DFT results

According to vdW-DF-cx, Co2NiRuSi8 (space group Cmmm, orthorhombic) has a density of states within about 0.4 eV of the Fermi level of 0.334 states/eV per atom.
At the DFT (PBE) level, Al4CoNi3 (space group Im-3m, cubic) shows a density of states within about 0.4 eV of the Fermi level of 0.510 states/eV per atom, a spin polarisation near the Fermi level of -11.49 % and a largest spin moment on one atom of 0.646 μB.
At the DFT (PBE) level, the neutral Ni self-interstitial in Co3NiSi8 (space group I4/mmm, tetragonal) (24-atom host supercell, chemical potentials taken from the elemental phases) shows a defect formation energy of 0.12 eV.
According to vdW-DF, the Ga3Pd7 (010) surface (space group C2/m, monoclinic) (film 6.2 angstroms in thickness) has a work function of 4.56 eV.
According to DFT (PBE), AlCTi2 MAX phase has an energy of formation of -0.75 eV per atom.
At the PBE+D3(BJ) level, the SeTl (10-10) surface (space group P63/mmc, hexagonal) (film 9.0 angstroms in thickness) (remark: doubtful: it includes the strain energy of another functional's geometry) shows a surface energy of 0.25 J/m².
At the r2SCAN+rVV10 level, a sheet of α-Hg2MoO4 (space group C2/c) (1 layer) shows a calculated band gap of 2.70 eV.
According to DFT (PBEsol), Ga incorporated on the Al sublattice (site 2 of 3) in Al5Mo (space group P6322, hexagonal) (on 1 of 30 sublattice sites) has a density of states within about 0.4 eV of the Fermi level of 0.207 states/eV per atom.
At the DFT (LDA) level, the (11-20) surface of InAlNSb (space group R3m) (5.8 Å film) shows a mean distance to the nearest neighbour of 2.086 Å, a distance between the film's outermost nuclei of 4.882 Å and a shortest distance between two atoms of 1.784 Å.
According to SevenNet-0 (machine-learned potential), the NbSi4Ti (110) surface (space group F222, orthorhombic) (film 4.1 angstroms in thickness) has a surface energy of 1.51 J/m².
At the DFT (PBEsol) level, the alpha-Ga (010) surface (film 11.5 angstroms in thickness) shows a work function of 4.54 eV. Measurements on Ga (Cmce) find a work function of 4 eV.
According to DFT (PBE), the BeO2Zn (110) surface (space group I-42d, tetragonal) (film 9.1 angstroms in thickness) has an ionization potential of 6.32 eV.